compound & case & theory & remark & net Mo deposition per ALD cycle at 100 °C [atoms/nm²] & net Mo deposition per ALD cycle at 200 °C [atoms/nm²] & net Mo deposition per ALD cycle at 300 °C [atoms/nm²] & net Mo deposition per ALD cycle at 400 °C [atoms/nm²] \\
\hline
thermal ALD cycle MoO2F2 / purge / H2O / purge for Mo on Mo(110) & doses: 10 Pa for 2 s then 100 Pa for 10 s, with 5 s purges & a mean-field microkinetic model on r²SCAN+rVV10//rev-vdW-DF2 (worse than guessing on published processes) & this model missed its lab check; saturation is unsure, as dense layers rebuild the surface; no growth of Mo, with solid MoO2 favoured; that may be false, as this functional puts deposition too far uphill & 0.00 & 0.00 & 0.00 & 0.00 \\